* wurtzite AlAs, (10-10)-oriented surface, thickness t = 13.9 Å: HSE06@PBE calculated direct band gap 2.335 eV [expt.: bulk AlAs (F-43m): smallest direct gap 3.1 eV (0 K, at zone centre)]
* ordered Sn0.125Ge0.25Si0.625 [P3m1], Sb-on-Ge substitution (next to 1 Ge and 3 Si), site fraction 1/8: DFT-PBEsol ΔE_sub 0.7 eV
* Al4SiO8 [C2/m], neutral O vacancy (next to 3 Al), 26-atom supercell: HSE06@PBE calculated largest energy gap near the Fermi level 4.846 eV, calculated HOMO-LUMO energy gap ΔE_HL 4.846 eV [expt.: undoped Al4SiO8 (mullite, Pbam): band gap 7.7 eV (single crystal, 2:1-mullite)]
* PtCu [P4/mmm]: EAM (force field) (remark: doubtful: the cell and its end members may not have kept one structure) mixing enthalpy (reference states: Cu and Pt, both in space group Fm-3m) -207.9 meV/atom